Zr3O3N2 in Cmcm, missing N atom (v_N) / DD-RSH-CAM / transition level ε(3+/2+) measured from the VBM 2.09 eV / transition level ε(3+/2+) measured down from the CBM 2.72 eV
ScAg2Au2 in I4/m, random alloy / DFT-r2SCAN / ΔH_f -0.43 eV/atom
Ca2TiO4 in I4/mmm, (100) surface, ending in Ca2TiO4 over Ca2TiO4 / DFT-r2SCAN / occupied surface-state energy relative to the VBM 0.19 eV / tensile surface stress τ averaged over in-plane directions 1.4 N/m
ZrMoGe in Pnma, neutral missing Ge atom (v_Ge), Ge-rich conditions / DFT-r2SCAN / formation energy before relaxation 4.02 eV / variation of the total magnetic moment 0.0 μB
4H-silicon carbide, diffusion of interstitial Ge, net charge 0 / DFT-r2SCAN (remark: this method missed its lab check) / ΔE_m for migration in the (0 0 1) plane 1.94 eV
Cd3Zn2TeSe4 in Imm2, (010) surface plane, top layer CdSe, then Zn, from the bulk band edges / r2SCAN+rVV10 / ionization potential (IP) 5.37 eV
Li2Sr3 in P42/mnm, (001) surface plane, top layer half a plane of Sr, then Li / DFT-r2SCAN / tensile surface stress τ averaged over in-plane directions 0.1 N/m
rutile tin dioxide in P42/mnm, substitutional Y impurity at the Sn site (Y_Sn) / r2SCAN with HSE06 band edges (remark: further charges may be stable) / transition level ε(0/−) measured from the VBM 0.87 eV / transition level ε(0/−) measured down from the CBM 1.97 eV
CuGa0.75B0.25Se2 in I-42d, randomly substituted solid solution / DFT-HSE06 / computed energy gap 1.63 eV
ordered Mg0.5Cd0.5O in Cm, substitutional N impurity at the O site (N_O), 2a position (0.31, 0, 0.46), optimal growth conditions for forming this defect / r2SCAN with HSE06 band edges / E_f(q = +1, E_F = E_VBM) 2.50 eV / E_f(q = 0, E_F = E_VBM) 3.33 eV / E_f(q = -1, E_F = E_VBM) 5.44 eV
Ba2AgGa in R3m / r2SCAN+rVV10 / ΔH_f -0.32 eV/atom
La3Ni3Zn in Cmcm, (100) surface plane, top layer La3Ni3Zn, then La3Ni3Zn / DFT-r2SCAN / work function 2.77 eV
Zn3InGaO6 in R3m / DFT-r2SCAN / atomic volume 11.7 Å^3/atom
Sr4RhO6 in R-3c, (10-11) surface, ending in O over 2 Sr, from the bulk band edges / DFT-r2SCAN / E_vac − E_CBM 2.50 eV
AuBe5-type ZrNi5 in F-43m, (110) surface plane, top layer half a plane of Ni, then ZrNi3 / DFT-r2SCAN / tensile surface stress τ averaged over in-plane directions 1.9 N/m
AgCd2InS4 in I-42m, Mn on In's site / r2SCAN+rVV10 with HSE06 band edges / emission FWHM at 300 K for electron capture in charge state 0 0.28 eV
cuprite copper(I) oxide, complex formed by a substitutional Zn impurity at the Cu site and a missing Cu atom (Zn_Cu–v_Cu) / DFT-HSE06 / pairing energy for (Zn_Cu-v_Cu)⁰ formed from Zn_Cu⁺ + v_Cu⁻ (positive = bound) 1.52 eV
MgGa4O7 in C2/c, F on O's site, site 8f at 0.1 0.24 0.61 / r2SCAN with HSE06 band edges / transition level ε(+/−) measured from the VBM 4.08 eV / transition level ε(+/−) measured down from the CBM 0.42 eV
ordered ZnSe0.875S0.125 in F-43m, (110) surface plane, top layer Zn4Se3S, then Zn4Se4 and, on the other side, top layer Zn4Se4, then Zn4Se3S / DFT-r2SCAN / surface energy averaged over both terminations 0.43 J m-2 / half the trace of the mean surface stress tensor (tensile positive) 0.3 N/m
CsCl-type TaW, Si at infinite dilution / DFT-r2SCAN (remark: it replaces W) / solution energy at the solubility limit 1.17 eV / volume change ΔV -1.7 Å³ per solute atom
O1-nickel dioxide, substitutional Cl impurity at the O site (Cl_O) / r2SCAN+rVV10 with HSE06 band edges / spectral width of the emission at T = 300 K (h⁺ capture, initial q = 0) 0.29 eV
Cd2BeO3 in Cmc21, substitutional Y impurity at the Cd site (Y_Cd) / DFT-HSE06 (remark: further charges may be stable) / transition level ε(+/0) measured from the VBM 2.12 eV / transition level ε(+/0) measured down from the CBM 0.03 eV
FeIn(BO3)2 in R-3, (01-12) surface plane, top layer half a plane of O, then half a plane of B2O2, half a plane of O and FeIn, from the bulk band edges / DFT-HSE06 / E_vac − E_CBM 4.99 eV
rhombohedral bismuth triiodide in R-3, missing I atom (v_I), host decomposition products as atomic reservoirs / r2SCAN+rVV10 with HSE06 band edges (remark: further charges may be stable) / defect formation enthalpy with the Fermi energy at midgap 1.01 eV